When RbSbS3 (P21) is calculated with r2SCAN+rVV10, the formation energy per atom is -0.66 eV atom⁻¹.
When Co3Ni (Pm-3m) is calculated with the RPA on formation and cohesion (on r2SCAN's orbitals), the cohesive energy E_coh from ACFDT-RPA is 4.25 eV atom⁻¹.
We ran r2SCAN on TiNbIr2 (I4/mmm) and found that its theoretical density is 14.11 g/cm³, its formation energy ΔEcp relative to the most competing phases is 87 meV atom⁻¹, its energy of cohesion is 7.05 eV atom⁻¹ and its total DOS at the Fermi energy is 0.82 per eV per atom.
When Ti3Ta2C4 (P-3m1) is calculated with r2SCAN, the theoretical density is 8.98 g/cm³, the formation energy ΔEcp relative to the most competing phases is 10 meV atom⁻¹, the energy of cohesion is 7.62 eV atom⁻¹ and the total DOS at the Fermi energy is 0.20 per eV per atom.
When potassium hexabromoselenate(IV) (K2SeBr6) (Fm-3m) is calculated with HSE06, the computed smallest direct gap is 2.64 eV.
When tetragonal double perovskite Sr2GaSbO6 is calculated with DD-r2SCANH with spin-orbit coupling, the lowest direct band-to-band transition energy minus band gap in DD-r2SCANH is 0.00 eV.
We ran r2SCAN on HoNiAl (P-62m) and found that its formation energy per atom is -0.62 eV atom⁻¹.
When Li6CuGa2 (R-3m) is calculated with r2SCAN, the magnetic moment per atom is 0.00 μB/atom.
When Ni7Pd3 (C2/m) is calculated with r2SCAN, the formation energy per atom is 0.04 eV atom⁻¹.
When FeRh3Al4 (Im-3m) is calculated with r2SCAN (remark: the magnetic order is undecided), the magnetic moment per atom is 0.00 μB/atom.
When Co5Al (P-62m) is calculated with r2SCAN, the B0 is 203 GPa.
We ran r2SCAN on the (111) surface of Ni2TiAl (Fm-3m) (no spin) and found that its surface energy γ is 2.32 J m⁻².
When chalcopyrite zinc tin diphosphide(103) surface is calculated with r2SCAN+rVV10, the surface energy γ is 1.05 J m⁻².
When Pb15TiO17 (Pmm2) is calculated with r2SCAN+rVV10, the formation energy per atom is -1.47 eV atom⁻¹.
When HgGa2O4 (Fd-3m) is calculated with r2SCAN, the theoretical density is 8.17 g/cm³, the formation energy ΔEcp relative to the most competing phases is 48 meV atom⁻¹ and the energy of cohesion is 4.06 eV atom⁻¹.
We ran r2SCAN on TiBe(110) surface (Pm-3m) and found that its surface energy γ is 2.67 J m⁻².